DFT results

As measured, SbNbO4 (stibiocolumbite, Pna21) has a refractive index of 2.419 (single crystal, at 589 nm, middle principal value). When SbNbO4 [Cmc21] is calculated with r2SCAN, the strong optical absorption onset E_onset at 10 μm⁻¹ is 3.196 eV, the reflectivity at 589 nm is 18.73 %, the index of refraction at 589 nm is 2.526, the imaginary refractive index (589 nm) is 0.000, the index of refraction at 193 nm is 2.100 and the imaginary refractive index (193 nm) is 1.523. We ran PET-MAD-S 1.6 (machine-learned potential) on In4HgSeS2 [P2/m, No. 10] and found that its bulk modulus K is 46 GPa. When ordered Hg0.5Cd0.5S [Cm, No. 8] is calculated with HSE06, the V/N is 26 Å³/atom. In experiments on CdSe (P63mc), the bulk modulus is 53 GPa. When wurtzite CdSe is calculated with PBEsol, the bulk modulus K is 52 GPa. We ran LDA on ScTiGa [P4/nmm] (remark: doubtful: it includes the strain energy of another functional's geometry) and found that its ΔEf is -0.4 eV/atom. We ran PBEsol on CsRb2Au3As2 [R-3m, No. 166] and found that its CBM effective mass is 0.27 mₑ. We ran PBEsol on CoCuNiSi3 [R3m, No. 160] and found that its V/N is 13 Å³/atom. When AlAg [P-3m1, No. 164] ((4,4) superlattice) is calculated with MVS, the calculated bandgap is 0.0 eV.